First-principles data

| crystal | space group | theory | compression modulus [GPa] |
|---|---|---|---|
| Ba2SrS3 (barium strontium sulfide) | P-3m1 | PET-OMAD-S (machine-learned potential) | 47 |